First-principles data

| Compound | Symmetry | Case | Functional | Result |
|---|---|---|---|---|
| Ag2O | - | (111) thin film, about 8 Å thick, with S for the outermost O | DFT-LDA | average nearest-neighbor distance 2.069 Å; z_max − z_min of the atomic positions 7.954 Å; nearest-neighbour separation between a substitutional atom and the host film 2.271 Å |
| (11-20)-oriented Ga2In3P2As3 surface | R3m | 8.4 Å film | DFT (PBE) | average nearest-neighbor distance 2.490 Å; film thickness (nucleus to nucleus) 7.229 Å; shortest interatomic distance d_min 2.346 Å |
| (0 1 0)-oriented Sn2In2Au surface | Fmm2 | 9.7 Å film | DFT (PBEsol) | average nearest-neighbor distance 2.991 Å; film thickness (nucleus to nucleus) 7.412 Å; shortest interatomic distance d_min 2.835 Å |
| ZrGeO4 | Cmmm | (010) surface, 16.7 Å film | DFT (PBEsol) | average nearest-neighbor distance 1.936 Å; film thickness (nucleus to nucleus) 15.95 Å; shortest interatomic distance d_min 1.848 Å |
| (1 1 0)-oriented AgNaO surface | I4/mmm | 19.9 Å film | DFT (PBEsol) | average nearest-neighbor distance 2.136 Å; film thickness (nucleus to nucleus) 17.72 Å; shortest interatomic distance d_min 2.031 Å |
| (0 0 1)-oriented IrWO4 surface | P21/c | 7.8 Å film | DFT (PBE) | average nearest-neighbor distance 1.897 Å; film thickness (nucleus to nucleus) 6.852 Å; shortest interatomic distance d_min 1.825 Å |
| PbBrI | P3m1 | two-dimensional crystal, 2 layers | rev-vdW-DF2 | average nearest-neighbor distance 3.124 Å; z_max − z_min of the atomic positions 10.30 Å; average layer-to-layer distance 6.701 Å |
| (1 0 0)-oriented AlGaN2 surface | Pmn21 | 9.5 Å film | DFT (PBE) | average nearest-neighbor distance 1.872 Å; film thickness (nucleus to nucleus) 8.034 Å; shortest interatomic distance d_min 1.796 Å |
| Ti2C | R-3m | (11-20) surface, 6.1 Å film | DFT (PBEsol) | average nearest-neighbor distance 2.035 Å; film thickness (nucleus to nucleus) 4.538 Å; shortest interatomic distance d_min 1.999 Å |
| (10-10)-oriented NiCoSi4 surface | R-3m | 4.4 Å film | DFT (PBEsol) | average nearest-neighbor distance 2.251 Å; film thickness (nucleus to nucleus) 3.118 Å; shortest interatomic distance d_min 2.223 Å |
| (1 0 0)-oriented InScN2 surface | C2/m | 9.7 Å film | DFT (PBEsol) | average nearest-neighbor distance 2.179 Å; film thickness (nucleus to nucleus) 8.060 Å; shortest interatomic distance d_min 2.073 Å |
| (0 0 1)-oriented FeB-type TiSi surface | - | 9.9 Å film | DFT (PBEsol) | average nearest-neighbor distance 2.448 Å; film thickness (nucleus to nucleus) 9.115 Å; shortest interatomic distance d_min 2.367 Å |